We ran rVV10 on MoZrTi2S8 in P2/m and found that its shortest S–X distance (X in the first shell) is 2.450 Å and its distance from sulfur to the furthest atom in its first coordination sphere is 2.545 Å.